Within r2SCAN, vacancy-assisted Ti migration in cubic PtAl$_{2}$ [Fm-3m] (on Al's site, paired with a vacancy of Al, rich limits set by the pure elements or spontaneous vacancies, ignoring other compounds) (remark: this method missed its lab check; diffusion in real samples may be far faster) is found to have an activation energy of diffusion with equilibrium vacancies (Pt-rich) of 2.07 eV and an activation energy of diffusion with equilibrium vacancies (Al-rich) of 3.52 eV.
Within PW6B95-D3(BJ)//ωB97X-D3(BJ), the abstraction SiCl$_{4}$(g) + GeH$_{3}$(g) → SiCl$_{3}$(g) + GeH$_{3}$Cl(g) is found to have a reaction enthalpy at 298 K of 41.0 kJ/mol.
Within r2SCAN, the O–Te complex (O$_{\mathrm{i}}$–Te$_{\mathrm{Si}}$) in diamond cubic Si (net spin 0 μB at charge +2 and 1 μB at charge +1) (remark: this method missed its lab check) is found to have a transition level above valence band (+2/+1) of 0.43 eV and a transition level below conduction band (+2/+1) of 0.34 eV.
The O–Hf complex (O$_{\mathrm{i}}$–Hf$_{\mathrm{Al}}$) in alpha-Al$_{2}$O$_{3}$ (charge +1, atom: Hf with 7 O at 1.99 to 2.25 Å, part of the defect) was studied in r2SCAN ΔSCF (remark: such values missed their lab check, which had only other elements; the frozen core may make Hf's shifts 10 to 20% too large), where its core-level Hf 4f binding-energy shift (relative to Hf on Al's site at charge +1) equals -0.15 eV, its initial-state part of the Hf 4f shift (relative to Hf on Al's site at charge +1) equals -0.07 eV and its final-state (screening) part of the Hf 4f shift (relative to Hf on Al's site at charge +1) equals -0.08 eV.
WH(O)Cl$_{3}$ + SiH$_{4}$ → WH$_{2}$(O)Cl$_{2}$ + SiH$_{3}$Cl (gas-phase ligand exchange) was studied in transition-state theory with Eckart tunneling on ωB97M-V//ωB97X-D3(BJ) (ωB97X-V for some structures) (remark: not checked against measurements; part of the path wasn't followed, so the barrier may be higher), where its log10 of the rate constant in cm³ molecule⁻¹ s⁻¹ (100 °C, high-pressure limit) equals -23.7, its log10 of the rate constant in cm³ molecule⁻¹ s⁻¹ (200 °C, high-pressure limit) equals -21.6, its log10 of the rate constant in cm³ molecule⁻¹ s⁻¹ (300 °C, high-pressure limit) equals -20.2 and its log10 of the rate constant in cm³ molecule⁻¹ s⁻¹ (400 °C, high-pressure limit) equals -19.1.
the initially bare SrO-terminated tetragonal SrTiO$_{3}$(001) surface with 2 F in place of each of 5.0 O per nm² (1.21 nm² cell) was studied in HSE06//r2SCAN+rVV10 (remark: a rebuilt layer, which a real surface needn't reach), where its shift of the vacuum level from the unmodified surface (against the potential deep in the slab) equals 2.09 eV.
a lone indium (In) atom on free-standing pristine monolayer h-BN, lattice stretched 4% in both in-plane directions was studied in RPBE on r2SCAN+rVV10 geometries (remark: the same calculation in r2SCAN+rVV10 missed its lab check), where its binding energy (at its deepest site, against the free atom, positive if bound) equals -0.09 eV and its energy relative to the free atom (at the transition state for passing through) equals 8.27 eV.
A Pt-for-Al substitution in tetragonal GaAlSb$_{2}$ [P-4m2] (an ordered alloy, in the growth that favours it most, with chemical potentials relative to the elements of -1.91 eV for Pt and -0.48 eV for Al) was studied in r2SCAN+rVV10 with HSE06 band edges (remark: not checked against measurements), where its formation energy with Fermi level at valence band top (charge -1) equals 3.46 eV and its formation energy with Fermi level at valence band top (charge -2) equals 4.48 eV.